Simulation summary

1. tungsten diphosphide (WP2) (space group Cmc21), (010) slab, film thickness 16.7 Å: r2SCAN DOS within ~0.2 eV of EF 0.278 states/eV per atom
2. MnP-type chromium phosphide(100) slab, film thickness 10.6 Å: r2SCAN (remark: doubtful) work function φ 4.97 eV
3. TiWO5 (space group Pmn21), (100) surface, 5.7 Å film: LDA VBM depth below vacuum 7.27 eV
4. HfSiO4 (space group Cmmm), Cl substituting for O (next to 2 Si), 12.5% Cl: PBE unit cell dimension a 6.268 angstrom, lattice parameter c 2.951 angstrom, lattice volume change on a per-atom basis 12.94 %
5. In2GaSe2S (space group Cm): SevenNet-l3i5+D3(BJ) (machine-learned potential) K0 30 GPa
6. ordered In0.5Ga0.25Al0.25As0.75P0.25(010) slab (space group Cm), film thickness 10.3 Å: PBEsol calculated Eg 0.83 eV
7. ordered W0.5Mo0.5N (space group P3m1): PBEsol DOS within ~0.4 eV of EF 0.383 states/eV per atom
8. SnGeSe2 (space group Pmc21): rev-vdW-DF2 unit cell dimension a 4.024 angstrom, cell parameter along the b axis 4.466 angstrom, lattice parameter c 11.32 angstrom, ρ 5.702 g/cm³, mean distance to the closest neighbouring atom 2.634 angstrom, mean layer spacing 5.660 angstrom